Task: estimate the MACE-MPA-0 (machine-learned potential) result for intermetallic NiHgAl4 (R-3m, #166).
Answer: shear modulus (Hill average) 37.09 GPa, Young's modulus (Hill average) 96.68 GPa, elastic constant C11 137.2 GPa, elastic constant C12 57.79 GPa, elastic constant C13 54.68 GPa and elastic constant C33 129.0 GPa

Q: What does RPBE give for In2SbAs (P-4m2) (remark: doubtful: the k-mesh, or the interpolation on it, may be too coarse)?
A: The shear modulus (Hill average) is 18.13 GPa, the Young's modulus (Hill average) is 46.96 GPa, the Poisson's ratio (Hill average) is 0.295, the longitudinal speed of sound in a polycrystal is 3.494 km/s, the transverse speed of sound in a polycrystal is 1.884 km/s and the elastic Debye temperature is 192.1 K.

Q: What does SevenNet-l3i5 (machine-learned potential) give for ZrTiSi2 (Pmc21)?
A: The shear modulus (Hill average) is 75.99 GPa and the Young's modulus (Hill average) is 193.7 GPa.

Q: What does PET-MAD-S 1.6 (machine-learned potential) give for TiIrSi2 (titanium iridium silicide) (P21/m, #11)?
A: The shear modulus (Hill average) is 70.67 GPa, the Young's modulus (Hill average) is 186.3 GPa, the Poisson's ratio (Hill average) is 0.318, the longitudinal speed of sound in a polycrystal is 5.516 km/s, the transverse speed of sound in a polycrystal is 2.850 km/s and the elastic Debye temperature is 392.9 K.

Task: estimate the MACE-MPA-0 (machine-learned potential) result for Mg2SnSiN4 (I-4, #82).
Answer: shear modulus (Hill average) 73.66 GPa, Young's modulus (Hill average) 188.0 GPa, elastic constant C11 195.4 GPa, elastic constant C12 101.8 GPa, elastic constant C13 117.1 GPa and elastic constant C33 196.2 GPa

Q: What does MACE-MPA-0 (machine-learned potential) give for HfTiNbN3 (hafnium titanium niobium nitride) (Imm2, #44)?
A: The shear modulus (Hill average) is 90.50 GPa, the Young's modulus (Hill average) is 243.6 GPa, the Poisson's ratio (Hill average) is 0.346, the longitudinal speed of sound in a polycrystal is 6.447 km/s, the transverse speed of sound in a polycrystal is 3.129 km/s and the elastic Debye temperature is 473.3 K.

Task: estimate the PBEsol result for Sn2GeSi9 (P31m, #157).
Answer: shear modulus (Hill average) 46.80 GPa, Young's modulus (Hill average) 117.1 GPa, highest zone-centre vibration of the computed cell 462.1 cm⁻¹, energy of mixing from SnSi3 and GeSi3 in the P3m1 structure -3.023 meV/atom, Poisson's ratio (Hill average) 0.251 and Vickers hardness (empirical estimate) 7.067 GPa

Task: estimate the MEAM (force field) result for intermetallic Mn2FeCo2Ni7 (Pm, #6).
Answer: shear modulus (Hill average) 77.70 GPa, Young's modulus (Hill average) 204.5 GPa, highest zone-centre vibration of the computed cell 299.6 cm⁻¹, energy of mixing from Mn3Co2Ni7 and Fe3Co2Ni7 in the P2/m structure 11.86 meV/atom, Poisson's ratio (Hill average) 0.316 and longitudinal speed of sound in a polycrystal 5.816 km/s

Q: What does PBE give for zinc-blende SiGe (F-43m)?
A: The shear modulus (Hill average) is 55.29 GPa, the Young's modulus (Hill average) is 133.0 GPa, the elastic constant C11 is 130.3 GPa, the elastic constant C12 is 46.73 GPa, the elastic constant C44 is 66.68 GPa and the Poisson's ratio (Hill average) is 0.203.

Task: estimate the PET-OMAD-S (machine-learned potential) result for Cd4Hg4TeS3Se4 (R3m, #160).
Answer: shear modulus (Hill average) 13.52 GPa, Young's modulus (Hill average) 37.29 GPa, elastic constant C11 75.90 GPa, elastic constant C12 42.56 GPa, elastic constant C13 37.11 GPa and elastic constant C33 77.73 GPa

Q: What does PBEsol give for InGaN2 (indium gallium nitride) (P3m1, #156)?
A: The shear modulus (Hill average) is 71.23 GPa, the Young's modulus (Hill average) is 185.2 GPa, the elastic constant C11 is 249.5 GPa, the elastic constant C12 is 106.7 GPa, the elastic constant C13 is 93.30 GPa and the elastic constant C33 is 308.8 GPa.

Q: What does PET-OMat-S (machine-learned potential) give for intermetallic Pt2Co2Ga3Al3 (Pm, #6)?
A: The shear modulus (Hill average) is 61.56 GPa, the Young's modulus (Hill average) is 160.2 GPa and the highest zone-centre vibration of the computed cell is 357.8 cm⁻¹.